First-principles data

We ran PBEsol at r2SCAN's lattice on a vacancy–F defect pair (V(Hf)–F(O)) in hafnon (hafnium orthosilicate) (charge -3, Cs symmetry, local vibrational mode: the only one, mainly a stretch of Si-F, in a phonon gap) (remark: its lab check passed, but had no case like this) and found that its harmonic wavenumber is 806 cm-1.
We ran LAK on r2SCAN geometries on an In atom (bonded to 6 O at 2.05 to 2.63 Å) in amorphous phase of In-Ga-Zn-O with 2:1:1 cation stoichiometry (pristine, quenched model 4) (remark: such values missed their lab check, which had only other elements; a learned potential made the glass) and found that its quadrupole coupling C_Q of ¹¹⁵In is -210 MHz.